Simulation summary

At the r²SCAN on HSE06 geometries level, a hydrogen interstitial defect neighboring a nitrogen vacancy in h-BN (P63/mmc) (at the measured lattice, charge +1, spin 1/2, about Cs symmetry, nucleus: B with 2 N at 1.39 to 1.40 Å, with the most spin, mean of 2 alike) (remark: this charge is never the stable one; in a test radical the isotropic part was over 25% off the all-electron value) shows an a_iso(¹¹B) of 170 MHz and a ¹¹B anisotropic hyperfine constant b (A∥ = a + 2b) of 18.3 MHz.